Computed values

Formula & Space group & System & Functional & Remark & Result \\
\hline
LiSr$_2$Ga$_7$ & P$\bar{4}$m2, no. 115 & (112) surface & r2SCAN meta-GGA & on (112), next to Li and Sr & r2SCAN activation energy for dissociation of adsorbed H$_2$ 0.43 eV; E$_a$(H$_2$(g) dissociative adsorption, r2SCAN) 0.336 eV; transition-state (TS) energy for H$_2$ splitting at the r2SCAN level 0.34 eV \\
Y$_4$ZrN$_5$ & I4/m, no. 87 & (001) surface & r2SCAN meta-GGA & on (001), next to N and Y & r2SCAN activation energy for dissociation of adsorbed H$_2$ 0.45 eV; E$_a$(H$_2$(g) dissociative adsorption, r2SCAN) 0.335 eV; dissociative chemisorption energy of H$_2$ with fragments on neighbouring sites at the r²SCAN level -0.03 eV; transition-state (TS) energy for H$_2$ splitting at the r2SCAN level 0.33 eV \\
AuCu3-type YIn$_3$ & - & (111) surface & r2SCAN meta-GGA & on (111), next to In and Y & r2SCAN activation energy for dissociation of adsorbed H$_2$ 0.75 eV; E$_a$(H$_2$(g) dissociative adsorption, r2SCAN) 0.493 eV; transition-state (TS) energy for H$_2$ splitting at the r2SCAN level 0.49 eV \\
Fe$_7$Ga & I4/mmm, no. 139 & (001) surface & r2SCAN meta-GGA & on the Fe side of (001), next to Fe & r2SCAN activation energy for dissociation of adsorbed H$_2$ 0.20 eV; E$_a$(H$_2$(g) dissociative adsorption, r2SCAN) 0.12 eV; dissociative chemisorption energy of H$_2$ with fragments on neighbouring sites at the r²SCAN level -0.53 eV; transition-state (TS) energy for H$_2$ splitting at the r2SCAN level 0.12 eV \\
Fe$_3$GaSi$_2$ & P6/mmm, no. 191 & (10$\bar{1}$0) surface & r2SCAN meta-GGA & on the FeGa side of (10−10), next to Fe & r2SCAN activation energy for dissociation of adsorbed H$_2$ 0.14 eV \\
HfGa$_8$C$_7$ & R$\bar{3}$m, no. 166 & (10$\bar{1}$4) surface & r2SCAN meta-GGA & on (10−14), next to C and Hf & r2SCAN activation energy for dissociation of adsorbed H$_2$ 0.59 eV; E$_a$(H$_2$(g) dissociative adsorption, r2SCAN) 0.486 eV; dissociative chemisorption energy of H$_2$ with fragments on neighbouring sites at the r²SCAN level -0.06 eV; transition-state (TS) energy for H$_2$ splitting at the r2SCAN level 0.49 eV \\
MoBe$_{12}$ & I4/mmm, no. 139 & (101) surface & r2SCAN meta-GGA & on the first side of (101), next to Mo & r2SCAN activation energy for dissociation of adsorbed H$_2$ 0.02 eV \\
Ba2Cu2Ga & R-3m & (0001) surface & r2SCAN meta-GGA & on (0001), next to Ba & r2SCAN activation energy for dissociation of adsorbed H$_2$ 0.06 eV; dissociative chemisorption energy of H$_2$ with fragments on neighbouring sites at the r²SCAN level -1.40 eV; transition-state (TS) energy for H$_2$ splitting at the r2SCAN level -0.05 eV \\